DFT results

the cesium sodium tungsten oxide Cs$_2$Na$_4$WO$_6$ [P$\bar{3}$m1, no. 164] was studied in r2SCAN, where its atomic volume equals 16 Å^3/atom.